Formula  Symmetry  Case  Functional  Remark  Result
gas-phase reaction [Mg(Me-amd)2]2 → 2 Mg(Me-amd)2  -  Me-amd: N,N'-dimethylacetamidinato  PBE0-D3(BJ)  not checked against measurements  ΔS_rxn at 298 K and 1 bar 189 J/(mol K)
loss of one N atom from adsorbed N2O to the Rh(111) surface, leaving NO* and N*, at an oxygen precoverage of 9.9 atoms per nm²  -  supercell area of 1.01 nm²  harmonic transition-state theory on RPBE//rev-vdW-DF2  the barrier may be far too high, as the path may not begin at the reactant's lowest pose; the layer rearranges into a higher form than its reference, and a lower one may exist; the search may have missed a lower arrangement of the layer; the saddle is mainly another motion than the bond's breaking; the reactant is unbound in this method, so this means little  lg(k_fwd/s⁻¹) at 200 °C -8.2; lg(k_fwd/s⁻¹) at 300 °C -4.9; lg(k_fwd/s⁻¹) at 400 °C -2.5
Mg diffusion along the Σ3 (112)[1-10] symmetric tilt grain boundary in fcc Al  -  -  RPBE  the same calculation in r2SCAN missed its lab check  diffusion activation energy along [1-10], including any defect formation 0.84 eV; diffusion activation energy along [11-1], including any defect formation 1.12 eV
HZO (HfZrO4)  No. 7  W_Hf–Sc_Hf, chemically ordered alloy, most stable configuration at every charge state  DD-r2SCAN  not checked against measurements  lowest diagonal component of the elastic dipole tensor in its principal axes, for charge state +1 and a Fermi level at the valence band edge (positive if it swells the crystal) -10.3 eV; middle of the three eigenvalues of the elastic dipole P, charge state q = +1, Fermi level pinned at the VBM, P > 0 for expansion -6.7 eV; largest principal elastic dipole component, q = +1, Fermi level referenced to and set at the VBM (positive sign for lattice dilation) -1.1 eV